Simulation summary

formula	system	method	remark	solution energy (taking up bixbyite Sc2O3 and giving off monoclinic HfO2) [eV per Sc]	change on doping in the vacuum-level step (face with the higher vacuum level before doping minus face with the lower vacuum level before doping) [eV]
vacuum-separated Hf0.5Zr0.5O2 (100) slab containing 6 cation planes and constructed from the non-centrosymmetric orthorhombic structure (space group Pca2_1)	polar c axis, alternate Hf and Zr layers, 1 × 2 in-plane cell, bare surfaces, 2 Sc-for-Hf substitution and 1 O vacancy per 51 Å² cell, dopants in the next-to-outermost cation plane at the face that had the lower vacuum level before doping	r2SCAN+rVV10	not checked against measurements; the doped film is only metastable	0.511	0.21